{"formula": "gaseous RhCp(py)", "case": "name: (cyclopentadienyl)(pyridine)rhodium", "xc": "binary-encounter-Bethe (BEB) theory on Hartree-Fock orbitals with an ωB97M-V threshold", "remark": "not checked against measurements; Hartree-Fock's electronic state may differ from DFT's", "8 eV total electron ionisation (EI) cross-section [Å²]": 0.173, "10 eV total electron ionisation (EI) cross-section [Å²]": 0.836, "12 eV total electron ionisation (EI) cross-section [Å²]": 2.13, "15 eV total electron ionisation (EI) cross-section [Å²]": 4.86, "20 eV total electron ionisation (EI) cross-section [Å²]": 10.3, "30 eV total electron ionisation (EI) cross-section [Å²]": 18.8}
{"formula": "the product complex of the gas-phase silylation Co(CH2CHCH2)(CO)3 + Si2H6 → Co(SiH3)(CO)3 + SiH3CH2CHCH2", "case": "singlet", "xc": "ωB97X-D3(BJ)", "Si–C separation for the bond created by the reaction [Å]": 1.88, "Mayer bond order of the new Si–C bond made by the reaction": 1.03}
{"formula": "zinc-blende indium(III) phosphide", "case": "In vacancy paired with a P vacancy, q = -1, S = 1/2, approximately C_3v symmetry", "xc": "DD-PBE0 on HSE06 geometries", "remark": "this charge is never the stable one", "spin population summed over all In atoms [electrons]": 0.67, "spin population summed over all P atoms [electrons]": 0.33}
{"formula": "near-interface Si dangling bond (back bonds: 2 N, 1 O) in Si2N2O on Si(001)", "case": "3.4 Å into the amorphous Si2N2O from interface 2, total charge 0, reaction: Si-H + NH3 → Si-NH2 + H2", "xc": "r²SCAN + transition-state theory with a kT/h prefactor", "remark": "one path at one site in one model; the bonds that change differ from those named; not checked against measurements", "common logarithm of the forward rate coefficient in s⁻¹, with zero-point correction, at 125 °C": -14.7, "common logarithm of the forward rate coefficient in s⁻¹, with zero-point correction, at 400 °C": -3.2, "common logarithm of the zero-point-corrected back-reaction rate in s⁻¹ at 125 °C": 1.1, "common logarithm of the zero-point-corrected back-reaction rate in s⁻¹ at 400 °C": 6.2}
{"formula": "initially clean TiN(100) after adsorption of 1.4 O atoms per nm²", "case": "reaction H2O(g) → O(surface) + H2(g), in-plane supercell area: 0.71 nm2", "xc": "rev-vdW-DF2//r²SCAN+rVV10", "remark": "not checked against measurements; a rebuilt layer, which a real surface needn't reach", "mean reaction energy between zero coverage and this coverage [eV]": -0.59}
{"formula": "gallium(III) nitride", "sg": "P6_3mc, hexagonal", "case": "(10-10) IDB*, n = 2×10²⁰ cm⁻³", "xc": "HSE06 on r²SCAN geometries", "remark": "not checked against measurements; the cell has little or no gap", "planar fault energy [mJ/m²]": 310}
{"formula": "the gas-phase dissociative ionization e⁻ + MeNO2 → NO2⁺ + CH3 + 2 e⁻", "case": "parent molecule: nitromethane", "xc": "ωB97M-V//ωB97X-D3(BJ)", "thermodynamic energy threshold E_thr at 0 K [eV]": 12.23}
{"formula": "amorphous InGaZnO4 cooled from the melt at 270 K/ps", "case": "Ga atom (neighbours O at 1.78, 1.86 and 1.90 Å; H at 1.60 Å; nearest metal Zn at 3.02 Å; 1.6 Å from the defect) at an O vacancy holding one H (charge +1; as H on metal; the missing O was bonded to 2 In and 2 Ga; nearest metals Ga at 1.9 Å, In at 2.2 Å, Ga at 2.6 Å, In at 2.8 Å and In at 3.5 Å)", "xc": "LAK ΔSCF on r²SCAN geometries", "remark": "not checked against measurements; a learned potential made the glass; without the cell's charged background, about 0.2 eV higher per unit of positive charge", "Ga 2p core-level binding energy shift relative to the Ga average in the defect-free film [eV]": -0.48}
{"formula": "gaseous Ge(NH2)2", "case": "name: diamidogermanium", "xc": "ωB97M-V//ωB97X-D3(BJ)", "remark": "not checked against measurements; an electronic state is unsure", "vertical ionisation energy (VIE) [eV]": 9.28}
{"formula": "dissociation of adsorbed MoOCl4 into adsorbed MoCl4 and O on Mo/N-terminated β-Mo2N(001)", "xc": "rev-vdW-DF2", "remark": "it probably has a faster way to split", "breaking Mo-O bond distance at the TS [Å]": 2.35, "TS imaginary mode frequency with a frozen slab (absolute value) [cm-1]": 174, "Q_ads^TS (Bader, net) [e]": -1.79, "ΔE_ZPE‡ for the forward reaction [eV]": -0.03}
{"formula": "reaction Hdmap* → dmap* + H* on Al-terminated θ-CuAl2(001)", "case": "Hdmap: 1-dimethylamino-2-propanol, dmap: 1-dimethylamino-2-propoxide", "xc": "optB88-vdW//rev-vdW-DF2", "remark": "the same calculation in rev-vdW-DF2 missed its lab check", "barrier height from the adsorbed reactant to the transition state [eV]": 0.22, "saddle-point energy with respect to the gaseous reactant [eV]": -1.12}
{"formula": "GeSi3", "sg": "P-4m2, tetragonal", "case": "substitutional Cd on the Si site, ordered alloy, host site 2g (neighbors: 2 × Si, 2 × Ge, ⟨d⟩ = 2.38 Å)", "xc": "DFT-r2SCAN", "unpaired electron number in the q = -1 state": 1, "unpaired electron number in the q = -2 state": 0.0, "μ_Cd in the PAW sphere at defect charge state q = -1 [μ_B]": 0.05}
{"formula": "O2 as a molecular interstitial in an amorphous oxide with cation composition In:Zn = 1:5", "case": "charge -1, as a superoxide ion, with O bonded to Zn at 2.13 Å, In at 2.60 Å, and O bonded to Zn at 2.08 Å", "xc": "DFT-r2SCAN", "remark": "a learned potential made the glass", "O–O bond length [Å]": 1.332, "harmonic frequency of the defect's highest localized mode with the host clamped [cm-1]": 1126, "⟨q_Bader⟩ of those O atoms [e]": -0.42}
{"formula": "the gas-phase dissociation RuH(CO) → RuH + CO", "xc": "ωB97M-V//ωB97X-D3(BJ)", "remark": "not checked against measurements", "BDE(0 K) [eV]": 1.96}
{"formula": "Y adatom on Al/Y-terminated D019 Al3Y(0001)", "case": "without surface reconstruction", "xc": "RPBE + transition-state theory with r²SCAN vibrations", "remark": "the same calculation in r2SCAN missed its lab check on pure metals' adatoms; this ideal face wouldn't be stable in equilibrium", "common logarithm of the diffusion coefficient of the individual defect in cm²/s at 300 °C": -15.7, "log10 of the surface mass-transport diffusivity δD (cm³/s) at 100 °C, stoichiometric crystal": -37.1, "log10 of the surface mass-transport diffusivity δD (cm³/s) at 300 °C, stoichiometric crystal": -27.1, "log10 of the surface mass-transport diffusivity δD (cm³/s) at 400 °C, stoichiometric crystal": -24.3}
{"formula": "gas-phase dissociative ionization e⁻ + AlH2(NHtBu) → AlH2 + NHtBu⁺ (rearranged) + 2 e⁻", "xc": "B2GP-PLYP-D3(BJ)//ωB97X-D3(BJ)", "remark": "not checked against measurements", "thermodynamic energy threshold E_thr at 0 K [eV]": 9.29}
{"formula": "Co adatom on freestanding pristine 1H-WSe2 monolayer, biaxially stretched by 4%", "case": "at the site where it adsorbs", "xc": "r²SCAN+rVV10", "remark": "this method missed its lab check", "perpendicular distance from the mid-plane of the sheet [Å]": 2.49}
{"formula": "the reaction Al(N(CH3)2)2I* → Al(N(CH3)2)2* + I* on Al/Sc-terminated Al3Sc(111)", "xc": "RPBE//rev-vdW-DF2", "remark": "no saddle, as the path falls straight to the products; the top lies below the separated reactants or products", "top of the proposed energy profile, referenced to the adsorbed reactant [eV]": -0.10, "highest energy on the proposed pathway, relative to the vapor-phase reactant [eV]": -0.68}
{"formula": "MoS2 monolayer on a polar CuInP2S6 monolayer", "case": "cells: 2×2 on 1×1, polar layer: strained to match, dipole toward MoS2, Cu side at the interface", "xc": "r²SCAN+rVV10", "remark": "not checked against measurements", "ΔE_v (MoS2 edge minus polar-layer edge) [eV]": 0.135, "valence band edge E_v of MoS2 referenced to the vacuum level beneath the polar layer [eV]": -6.569, "E_CBM(MoS2) − E_CBM(polar layer) [eV]": 0.162, "energy of the MoS2 conduction band bottom minus the vacuum energy under the polar layer [eV]": -4.836}
{"formula": "amorphous Si52N56H16 (a model of Si-rich SiN:H at 13 at.% H concentration)", "case": "reaction Si-Si + HF → Si-F + H-Si of one molecule with one Si-Si bond, at one 2.44 Å bond picked for a low product, with the attacked Si bonded to 3 N and 1 Si, and the leaving Si to 3 N and 1 Si at angles of 90°, 114° and 119° to the bond", "xc": "r²SCAN+rVV10", "remark": "the glass is a bond-switching model; the highest of 2 saddles; a higher saddle may lie on the way", "change in zero-point energy from the isolated gas molecule and empty glass to the transition state [eV]": -0.05}
{"formula": "amorphous HfO2 with 6.7 OH per nm²", "case": "reaction O-H* + MoCl5 → O-MoCl4* + HCl at a full inhibitor layer of (dimethylamino)trimethylsilane (bound by SiMe3(NMe2) + H* → SiC3H9* + C2H7N; 2.5 per nm²), less one molecule per cell,, 1.19 nm² cell, gas at 10 Pa", "xc": "transition-state theory on optB88-vdW//r²SCAN+rVV10", "remark": "not checked against measurements; from a constrained structure, not a true saddle; one patch of a glass that a learned potential made; the true top may be higher; with estimated vibrations", "log10 of the site-normalized net reaction rate in s⁻¹ at 250 °C, with competing channels neglected": -4.6, "log10 of the site-normalized net reaction rate in s⁻¹ at 400 °C, with competing channels neglected": -0.8, "log10 of the site-normalized net reaction rate in s⁻¹ at 550 °C, with competing channels neglected": -0.7}
{"formula": "gaseous FeBr2(CO)4", "case": "name: dibromotetracarbonyliron", "xc": "B2GP-PLYP-D3(BJ)//ωB97X-D3(BJ)", "remark": "not checked against measurements", "vertical ionisation energy (VIE) [eV]": 8.90, "adiabatic ionization energy [eV]": 8.74, "adiabatic electron affinity EA_ad [eV]": 2.72, "vertical detachment energy of the anion [eV]": 3.73}
{"formula": "calcium- and germanium-codoped wurtzite GaN, with 16.7% and 16.7% of cation sites occupied, respectively", "case": "no applied stress, one quasirandom Ga32Ca8Ge8N48 supercell, single-domain homogeneous reversal by way of the h-BN-type structure", "xc": "DFT-PBEsol", "remark": "the same calculation in r2SCAN+rVV10 missed its lab check; real films switch at far lower fields", "intrinsic coercive field from the maximum slope of the switching path, forward [MV/cm]": 36.2, "E_c (intrinsic, max. path slope, backward) [MV/cm]": 37.0}
{"formula": "interfacial C in the Rh(111)/Ta-TaN(0001) coincidence interface (Ta-terminated TaN, WC structure type)", "case": "Γ = 1/1.00 atoms/nm², 16:13 interface supercell, twisted by 13.9°, TaN lattice strained 1.5% and 1.5%", "xc": "RPBE", "remark": "the same calculation in r2SCAN missed its lab check; an idealized interface, with no sites tried inside the TaN; the conductor would break within itself first", "Rice-Wang change in work of separation per solute atom, solute on the TaN fracture surface (negative if embrittling) [eV]": -0.81}
{"formula": "PtAl", "sg": "P2_13, cubic", "case": "freestanding [100]-oriented nanowire, 1.58 nm in diameter,, 66 atoms/cell, cell formula Al33Pt33", "xc": "DFT-r2SCAN", "mean relative bond-length change Δd/d_0 on relaxing the ideal bulk-truncated structure [%]": -0.8, "maximum transverse internuclear separation d_max in the wire [Å]": 15.4}
{"formula": "gaseous CdCl", "case": "name: cadmium monochloride", "xc": "CCSD(T)//ωB97X-D3(BJ)", "remark": "not checked against measurements", "vertical ionisation energy (VIE) [eV]": 8.74, "adiabatic ionization energy [eV]": 8.66, "vertical electron affinity EA_v [eV]": 2.14, "adiabatic electron affinity EA_ad [eV]": 2.39, "vertical detachment energy of the anion [eV]": 2.78}
{"formula": "fluorinated m-ZrO2(-111), F areal density 18.0 × 10¹⁴ cm⁻²", "case": "reaction Zr* + 4 F* + 4 Sn(acac)2(g) → Zr vacancy + Zr(acac)4(g) + 4 SnF(acac)(g) at a top Zr atom (originally bonded to already come out onto the surface, 6.4 Å from its site, and has 6 F), surface: rebuilt, cell area: 1.33 nm²", "xc": "r²SCAN+rVV10", "remark": "this method missed its lab check on which materials etch; the surface has many rebuilt forms, and lower ones may exist; the surface is metastable, as it has a lower form", "overall ΔE per removed atom [eV]": 1.69}
{"formula": "cleavage of adsorbed SiHOC(CF3)(CHC(CF3)(O)) into surface-bound hexafluoroacetylacetonate and SiH on the (211) face of rhodium", "case": "hfac: hexafluoroacetylacetonate", "xc": "RPBE//rev-vdW-DF2", "remark": "not checked against measurements", "reaction energy at infinite separation of the adsorbed species [eV]": -0.09}
{"formula": "Al", "sg": "Fm-3m", "case": "N migration by the interstitial mechanism", "xc": "r²SCAN+rVV10 on rescaled r²SCAN geometries", "remark": "the same calculation in r2SCAN missed its lab check on diffusivities", "classical energy barrier to three-dimensional migration (no ZPE) [eV]": 1.06, "migration energy E_m for three-dimensional diffusion including r2SCAN ZPE [eV]": 1.02}
{"formula": "C at the coincidence-site interface formed by joining Cu(111) to Ru(0001)", "case": "most stable site, one solute atom per 0.72 nm², matched at 13:12 surface cells, rotated by 16.1°, Ru strained by -2.7% and -2.7%", "xc": "DFT-r2SCAN", "remark": "an idealized interface, with no sites tried inside the Ru", "distance from the C solute to the nearest Ru atom [Å]": 1.96, "distance from the C solute to the nearest Cu atom [Å]": 1.96, "Bader partial charge of the C impurity atom [e]": -0.88, "site volume of the C solute from Voronoi tessellation [Å^3]": 8.3}
{"formula": "ScF3(100) at its fivefold site", "case": "reaction Sc(py)2* + 3 F* → Sc vacancy + ScF3(py)2(g) (py = pyridine) at a top Sc atom (originally bonded to 5 F), in-plane supercell area: 1.62 nm2", "xc": "ωB97M-V//r²SCAN+rVV10", "remark": "not checked against measurements; a state may be metastable; the vacancy's form may be peculiar to r2SCAN+rVV10", "energy cost of releasing the etch product from the surface into the gas phase [eV]": 5.10}
{"formula": "MoO2Cl2 adsorbed on Si-terminated Mo5Si3(110)", "xc": "rev-vdW-DF2", "ΔZPE of adsorption [eV]": 0.03, "net charge of the adsorbed species by Bader analysis [e]": -2.59, "adsorption-induced work function change at a coverage of one adsorbate per 1.01 nm² [eV]": 0.18, "top harmonic vibrational frequency of the adsorbed species [cm-1]": 653}